Calculated properties

crystal, symmetry, case, method, remark, result
4H-silicon carbide, -, "Cl–N complex (Cl_C–N_i), 4H polytype, charge -1, spin 1/2, on the hexagonal site of C, about Cs symmetry, nucleus: Si with 4 C at 1.84 to 1.90 Å and 1 Si at 2.51 Å, 2.51 Å from the atom with the most spin, mean of 2 alike", r2SCAN on HSE06 geometries, "rough, as it's sensitive to the k-mesh; the isotropic part lacks core polarization", A_iso(²⁹Si) -25.7 MHz; anisotropic ²⁹Si hyperfine constant b (A∥ = a + 2b) -1.07 MHz
amorphous In-Zn oxide (In:Zn = 1:2), -, "O atom (neighbours Zn at 1.90 Å (which has 4 O), Zn at 1.91 Å (4 O), Zn at 1.92 Å (4 O); 2.16 Å from the defect) at an O vacancy (charge 0; the missing O was bonded to 2 In and 2 Zn; nearest metals Zn at 2.1 Å, Zn at 2.2 Å, In at 2.3 Å, In at 2.6 Å and Zn at 3.3 Å)", r2SCAN, such values missed their lab check; a learned potential made the glass, ¹⁷O NMR quadrupolar coupling parameter C_Q 4.62 MHz; EFG asymmetry parameter η 0.21
amorphous gallium-zinc oxide (5:1 Ga:Zn), -, "Ga atom (neighbours O at 1.81, 1.84 and 1.86 Å; nearest metal Ga at 2.84 Å; 1.74 Å from the defect) with the most spin in its sphere at an O vacancy with one H 2.3 Å away (charge 0; as H on metal; the missing O was bonded to 3 Ga; the metals nearest to the vacant site are Ga at 1.6 Å, Ga at 1.7 Å, Ga at 1.9 Å, Zn at 3.2 Å and Ga at 3.3 Å)", HSE06 on r2SCAN geometries, a learned potential made the glass; this form is never the stable one in HSE06, s-like net spin within the atom's PAW radius 0.087 electrons; atomic p spin population (PAW sphere) 0.098 electrons; d contribution to the atomic spin moment inside the PAW sphere 0.012 electrons
acid hydrolysis of the Si–N bond in the silicon nitride cluster model Si(NH2)3-NH2 by H3O⁺ in aqueous solution, -, "4 additional explicit water molecules, 1 M etchant, associative mechanism", ωB97M-V/C-PCM//B3LYP-D4, this method missed its lab check, "G_rel of the reactant complex (RC) at 25 °C, with the infinitely separated reactants set to zero -34.1 kJ/mol; relative Gibbs energy of TS1 (Si-O formation, 25 °C, separated reactants taken as zero) -10.0 kJ/mol; Gibbs free energy of the second intermediate (adduct) relative to the separated reactants at 25 °C -14.6 kJ/mol; Gibbs free energy change for forming the third intermediate (adduct) from the isolated reactants at 25 °C -96.1 kJ/mol; Gibbs free energy change from the separated reactants to the fourth intermediate (an adduct) at 25 °C -95.4 kJ/mol; G(TS4) − G(separated reactants) for Si-N cleavage at 25 °C -59.7 kJ/mol"
an O vacancy with added 2 H near the interface of orthorhombic Hf0.5Zr0.5O2(100) on amorphous SiO2, -, 5.7 Å into the amorphous SiO2 from interface 1, TASK, one site in one model; shallow levels aren't counted; includes a wider rearrangement of the stack, q_stable at E_F = E_VBM of orthorhombic Hf0.5Zr0.5O2 2 e; favoured charge state with the Fermi level at the conduction band edge of orthorhombic Hf0.5Zr0.5O2 0.00 e
β-Si3N4(0001) with 6.0 NH2 and 6.0 NH per nm², -, "C atom (in C6H14O3V; bonded to 3 H and C; one of 4 alike) of the adsorbed product of the step N-H* + VO(OiPr)3 → N-VO(OiPr)2* + iPrOH, coverage 0.67 per nm²", HSE06 ΔSCF on r2SCAN+rVV10 geometries, "its lab check passed, but had no case like this; the product may have lower forms", "E_B(C 1s) (adsorbate-free surface E_vac = 0, calibrated to one experimental line) 289.26 eV"
monoclinic hafnium oxide, P21/c, "Nb–F complex (Nb_Hf–F_i), charge -2, spin 1, about C1 symmetry, nucleus: Nb with 7 O at 2.07 to 2.33 Å, part of the defect and with the most spin", HSE06, not checked against measurements, ⁹³Nb quadrupole coupling constant e²Qq/h -60.4 MHz; EFG asymmetry parameter η 0.71
"amorphous multicomponent oxide with In, Ga and Zn cations in a mole ratio of 2:3:1", -, "O atom (bonded to 1 In, 1 Ga and 1 Zn; 2.04 Å from the defect) at interstitial H (charge +1; as a hydroxyl; nearest metals In at 2.5 Å, In at 2.6 Å, In at 2.8 Å, In at 2.9 Å and Ga at 3.1 Å)", r2SCAN, such values missed their lab check; a learned potential made the glass, ¹⁷O NMR quadrupolar coupling parameter C_Q 2.92 MHz; EFG asymmetry parameter η 0.47
Si–Si bond oxidation by H2O2 in the presence of NH3 in water (SiH(OH)2-SiH3 cluster model of Si), -, "3 extra waters included explicitly, relative to the preassociated etchant at 1 M, multistep oxidation path", DLPNO-CCSD(T)/CBS//B3LYP-D4 plus ωB97M-V/SMD solvation, this method missed its lab check; the change with temperature is unreliable, decadic logarithm of the Eyring–Polanyi rate per bond in s⁻¹ at 80 °C with the pre-formed etchant complex at 1 mol dm⁻³ 4.0
Al3InAs4, P-43m, "Sn-on-As substitution (SnAs), chemically ordered alloy", DD-RSH-CAM, -, "shortest Sn–Al separation, defect charge +1 2.62 Å; off-center displacement of Sn (charge state +1) 0.24 Å; shortest Sn–Al separation, defect charge 0 2.60 Å; off-center displacement of Sn (charge state 0) 0.09 Å"
"amorphous multicomponent oxide with In, Ga and Zn cations in a mole ratio of 1:4:1", -, "O atom (bonded to 3 Ga at 1.82 to 2.08 Å), melt-quench model no. 3, without defects", LAK on r2SCAN geometries, such values missed their lab check; a learned potential made the glass, ¹⁷O NMR quadrupolar coupling parameter C_Q 5.85 MHz
β-gallium oxide, -, "Al–Be complex (AlGa–BeGa), charge +1, spin 1, on the Ga site with 4 O at a mean 1.84 Å and the Ga site with 6 O at a mean 2.00 Å, about C1 symmetry, nucleus: O with 1 Be at 1.73 Å and 2 Ga at 1.93 to 2.13 Å, 2.67 Å from the atom with the most spin", r2SCAN on HSE06 geometries, in a test radical the isotropic part was over 25% off the all-electron value, isotropic ¹⁷O HFCC -48.7 MHz; ¹⁷O anisotropic hfi parameter (A∥ − a)/2 -51.7 MHz
amorphous indium-gallium oxide (1:1 In:Ga), -, "Ga atom (bonded to 4 O at 1.84 to 1.87 Å), melt-quench model no. 7, without defects", LAK on r2SCAN geometries, "such values missed their lab check; a learned potential made the glass; the sign means little, as η is near 1", quadrupole interaction constant C_Q of the ⁷¹Ga nucleus 7.8 MHz
amorphous indium-gallium oxide (2:1 In:Ga), -, "random O atom, undefected", r2SCAN with a full core hole, such values missed their lab check; a learned potential made the glass, "normalized first moment of the O K-edge XAS over 528–548 eV (1 eV broadening, energy axis aligned to the experimental ZnO peak, highest of 64 sites) 538.95 eV; 1σ scatter in the centre of gravity of the oxygen K-edge absorption among 64 sites 0.26 eV; normalized first moment of the O K-edge XAS (528 to 548 eV, 1 eV broadening, aligned to the measured ZnO peak), averaged across the 10 sites with bonds to 2 In and 1 Ga 538.45 eV; normalized first moment of the O K-edge XAS (528 to 548 eV, 1 eV broadening, aligned to the measured ZnO peak), averaged across the 10 sites with bonds to 2 In and 2 Ga 538.56 eV; 7-site mean of the normalised first moment M_1/M_0 of the O K-edge XAS for absorbers bonded to 3 In (528–548 eV integration window, 1 eV broadening, calibrated against the measured ZnO peak) 538.28 eV; normalized first moment of the O K-edge XAS (528 to 548 eV, 1 eV broadening, aligned to the measured ZnO peak), averaged across the 18 sites with bonds to 3 In and 1 Ga 538.39 eV"
H3PO4-facilitated rupture of the Si–N linkage Si(NH2)2-NH by H2O in a cyclic Si(NH2)2NH(SiH2NH) cluster model of silicon nitride under aqueous conditions, -, "3 additional explicit water molecules, 1 M etchant, associative mechanism", ωB97M-V/C-PCM//B3LYP-D4, "this method missed its lab check; in ωB97M-V/SMD it lies below a neighboring minimum, so is no barrier from that side", "G(TS2) − G(separated reactants) for H transfer at 25 °C -3.8 kJ/mol; fourth transition-state free energy with respect to infinitely separated reactants (hydrogen transfer, 25 °C) -36.7 kJ/mol; ΔG (separated reactants → TS5, H transfer, T = 25 °C) -69.5 kJ/mol"
low-density non-crystalline InGaZnO4 (mass density 5.53 g/cm³), -, "Zn atom (neighbours O at 1.93, 2.02, 2.02 and 2.27 Å; H at 1.88 Å; nearest metal Zn at 2.96 Å; 1.88 Å from the defect) at an O vacancy with one H 2.3 Å away (charge 0; as H on metal; the missing O was bonded to 1 Ga and 2 Zn; the metals nearest to the vacant site are Ga at 1.6 Å, Zn at 2.0 Å, Zn at 2.7 Å, Ga at 3.0 Å and Ga at 3.7 Å)", LAK on r2SCAN geometries, a learned potential made the glass; the structure isn't a minimum in HSE06; it may ionize in a larger cell; this form is never the stable one in HSE06, s-like net spin within the atom's PAW radius 0.004 electrons; atomic p spin population (PAW sphere) 0.009 electrons; d contribution to the atomic spin moment inside the PAW sphere 0.012 electrons